Sn<sub>3</sub>AlAu<sub>2</sub>Ag<sub>10</sub> (P4mm, #99), pair in the middle configuration by CHGNet 0.3.0 (machine-learned potential) => interaction energy of the pair (negative for attraction) 0.154 eV
Cu<sub>2</sub>TlKCl<sub>4</sub> (I222, #23) by PBEsol => volume 25.5 Å³ per atom
NiZnGa (P42/mmc), neutral Ni-on-Ga antisite, 24-atom cell, from the pure elements by HSE06 (remark: doubtful: it includes the strain energy of another functional's geometry) => formation energy 1.20 eV
Zn<sub>2</sub>AuTa (Cmmm, #65) by r2SCAN => density of states within about 0.4 eV of the Fermi level 0.347 states/eV per atom, shear modulus (Hill average) 53.22 GPa, Young's modulus (Hill average) 143.1 GPa, Poisson's ratio (Hill average) 0.344, longitudinal speed of sound in a polycrystal 4.083 km/s, transverse speed of sound in a polycrystal 1.989 km/s